Calculated properties

1. monoclinic RbSTl (space group C2/m), neutral Tl(S), relative to the pure elements, supercell of 36 atoms: GGA-PBEsol (remark: doubtful: it relaxed to a cell whose proportions differ from the given one's by over 8%) E_form 3.18 eV
2. trigonal CsCu3S2 (space group P-3m1), Cl(S), 1 in every 12 substituted: AM05 calculated widest band gap in the vicinity of the Fermi level 0.790 eV, calculated HOMO-LUMO gap 0.175 eV
3. monoclinic Ge3SiTiW(1 0 0) (space group C2), 10.5 Å thick: PBEsol+DMFT maximum long-time d-shell magnetic moment in the paramagnetic phase 0.150 Bohr magnetons, largest instantaneous d-electron local moment 1.639 Bohr magnetons, mass enhancement factor 1.058
4. tetragonal CrMoN2NbW (space group P4mm): GGA-PBEsol cell parameter a 3.037 angstrom, length of lattice vector c 7.576 angstrom, density 10.76 g/cm^3, mean nearest-neighbour distance 2.079 angstrom, avg. NN distance (Mo) 2.154 angstrom, avg. NN distance (W) 1.989 angstrom
5. trigonal AlVW(11-20) (space group P3m1), 6.5 Å thick: vdW-DF-C09 D(E) averaged from about 0.2 eV below to about 0.2 eV above EF 0.981 states/eV per atom
6. BiInS, Se(S) in a sheet, 1 in every 12 substituted: HSE ionisation energy 5.16 eV
7. Au3Pd8, thin (100)-oriented layer, ~8 Å thick ({510} of the parent cubic lattice): OFR2 electron work function 4.97 eV
8. tetragonal Al2GaInP4 (space group I-4), neutral P(i), relative to the pure elements, supercell of 32 atoms: GGA-PBEsol E_form 3.06 eV
9. tetragonal Co4MnPt4 (space group I4/mmm): HSE magnetic moment 1.43 Bohr magnetons per atom
10. Mg2TaN3, (100) film, about 10 Å thick ({11-20} on the underlying hexagonal axes), with Zn for the outermost Mg: DFT-LDA calculated VBM–CBM gap 2.34 eV
11. monoclinic TeZr2 (space group C2/m): r²SCAN cell parameter a 15.45 angstrom, b 3.847 angstrom, length of lattice vector c 10.18 angstrom
12. tetragonal Al4Mo3Nb (space group I4mm): r²SCAN vt (polycrystal) 3.567 km/s, Debye temperature derived from elastic moduli 473.0 K
13. Fe5Al8 (space group I-43m), Ti substituting for Fe (12-fold site), 1 in 10: HSE D(E) averaged from about 0.4 eV below to about 0.4 eV above EF 0.264 states/eV per atom, spin polarization near the Fermi level -8.16 %, total magnetization of the cell 21.75 Bohr magnetons, largest atomic spin magnetic moment 2.965 Bohr magnetons
14. tetragonal PdTiZr (space group I4mm): EAM (force field) (remark: doubtful: it relaxed to a cell whose proportions differ from the given one's by over 8%; without LO-TO splitting) top zone-centre optical mode 222 1/cm
15. cubic AlLiSi (space group F-43m), neutral Vac(Al), relative to the pure elements, supercell of 48 atoms: r2SCAN+rVV10 E_form 3.01 eV
16. trigonal AlCu6Y2 (space group P-3m1): GGA-PBEsol D(E) averaged from about 0.2 eV below to about 0.2 eV above EF 0.496 states/eV per atom, Hill shear modulus 33.12 GPa, E_VRH 90.16 GPa, elastic constant C11 153.2 GPa, elastic constant C12 72.51 GPa, elastic constant C13 92.84 GPa
17. tetragonal AgCuPS4 (space group I-4): DFT-LDA D(E) averaged from about 0.4 eV below to about 0.4 eV above EF 0.539 states/eV per atom
18. S3SnTeZr, P(S) (site 1 of 3) in a sheet, 1 in every 18 substituted: r²SCAN (remark: doubtful) electron work function 5.81 eV
19. rhombohedral CNi3 (space group R-3c), Re(Ni), 1 in every 24 substituted: HISS D(E) averaged from about 0.4 eV below to about 0.4 eV above EF 0.288 states/eV per atom
20. tetragonal IrLaOSb(1 0 0) (space group P4/nmm), 8.4 Å thick: HSEsol+SOC (remark: doubtful: it includes the strain energy of another functional's geometry) surface energy 1.12 J/m^2
21. Sb6Se4Te5 (space group C2/m): HISS calculated VBM–CBM gap 0.27 eV
22. orthorhombic GeIrPr (space group Pnma): HSE12s calculated VBM–CBM gap 0.00 eV
23. tetragonal Cl2LiRb(1 0 0) (space group P4/nmm), 9.4 Å thick: GGA-PBEsol conduction band minimum below the vacuum level 1.51 eV
24. CdI2-type Te2Zr, Rh(Zr), 1 in every 9 substituted: r2SCAN+D3(BJ) cell parameter a 3.947 angstrom, length of lattice vector c 6.711 angstrom, ⟨dNN⟩ (dopant site, 6-fold coordination) 2.746 angstrom, volume change per atom -1.940 %